{"formula": "near-interfacial V_O in an amorphous ZrO2/Al2O3 bilayer, both layers amorphous", "case": "at a depth of 0.1 Å in amorphous Al2O3 from interface 1", "xc": "HSE06", "remark": "one site in one model; the glass itself may hold the carrier; this method missed its lab check", "0/-1 trap level above the valence band edge of amorphous ZrO2 [eV]": 4.66}